DFT results

1. Mg4Pd3Cu (R-3m): DFT-r2SCAN real part of the dielectric constant at a wavelength of 633 nm -10, imaginary part of the dielectric function at 633 nm 4.8
2. Zr2Zn3Al3 (Pmmm): DFT-r2SCAN real part of the dielectric constant at a wavelength of 633 nm 9.7, imaginary part of the dielectric function at 633 nm 18
3. La12Rh6In (Im-3): DFT-r2SCAN real part of the dielectric constant at a wavelength of 633 nm -3.3, imaginary part of the dielectric function at 633 nm 18
4. Zr4O (Pm-3m): DFT-r2SCAN real part of the dielectric constant at a wavelength of 633 nm -3.8, imaginary part of the dielectric function at 633 nm 30